Simulation summary

DFT (r2SCAN) gives hexagonal As1 P1 Ti1 Zr1 (P-6m2, #187) an electrons per atom (filled shells, Zr 4d) of 3.1, a band centre from the Fermi level (filled shells, Zr 4d) of -3.06 eV, an electrons per atom (filled shells, Ti 3d) of 2.9, a band centre from the Fermi level (filled shells, Ti 3d) of -2.52 eV, an electrons per atom (filled shells, As 4s) of 1.6 and a band centre from the Fermi level (filled shells, As 4s) of -11.25 eV.

DFT (r2SCAN) predicts that cubic Rh1 V15 (Pm-3m, #221) has a nearest neighbours (V–V) of 2.56 Å and a nearest neighbours (V–Rh) of 2.60 Å.